First-principles data

Crystal, System, Functional, H···Cl separation in the nascent bond [Å], Forming-bond H-Cl Mayer BO
the transition state of the gas-phase protolysis IrCl3 + (CH3)3CNH2 → Ir((CH3)3CNH)Cl2 + HCl, singlet path, ωB97X-D3(BJ), 1.32, 0.86
transition state for conversion of TiCl₄ and CH₃SH into Ti(CH₃S)Cl₃ and HCl by homogeneous vapor-phase protonolysis, singlet-state reaction, ωB97X-D3(BJ), 1.45, 0.59
transition state for conversion of Ta(NH₂)₂Cl₃ and NH₃ into Ta(NH₂)₃Cl₂ and HCl by homogeneous vapor-phase protonolysis, singlet-state reaction, ωB97X-D3(BJ), 1.45, 0.66
transition state for conversion of VOCl₃ and HI into VOCl₂I and HCl by homogeneous vapor-phase protonolysis, singlet-state reaction, ωB97X-D3(BJ), 1.69, 0.30